{"compound": "Au3NbTe4", "space_group": "P-43m", "system": "Cd substituting for Au, 1 in 12", "method": "HSE06", "remark": "doubtful: it includes the strain energy of another functional's geometry", "substitution energy [eV]": 0.6}
{"compound": "NaZn2InS4 (sodium zinc indium sulfide)", "space_group": "Cm", "method": "evGW@r2SCAN", "calculated band gap [eV]": 3.3}
{"compound": "half-Heusler LiMgAs", "method": "PBEsol", "volume [Å³ per atom]": 19}
{"compound": "Sn2TiO4 (tin titanium oxide)", "space_group": "P42/mbc", "system": "Na(Sn), 1-in-8 replacement", "method": "MACE-MPA-0 (machine-learned potential)", "substitution energy [eV]": -0.9}
{"compound": "β1-Ni3Si", "method": "r2SCAN", "formation energy [eV per atom]": -0.4, "experiment": "formation enthalpy = -35.5 kcal/mol (298 K)"}
{"compound": "Mg3Y3Hg3Tl2In", "space_group": "Imm2", "method": "PET-MAD-S 1.6 (machine-learned potential)", "transverse speed of sound in a polycrystal [km/s]": 1.224, "elastic Debye temperature [K]": 143.6}
{"compound": "Ba2MgSeO6 (110) surface", "space_group": "Fm-3m", "system": "8.4 Å thick film", "method": "r2SCAN", "electron affinity [eV]": 4.2}
{"compound": "Sr-Tl compound SrTl3", "space_group": "Pm-3m", "system": "(111) facet, 8.4 Å thick film", "method": "HSE06", "density of states within about 0.2 eV of the Fermi level [states/eV per atom]": 0.644}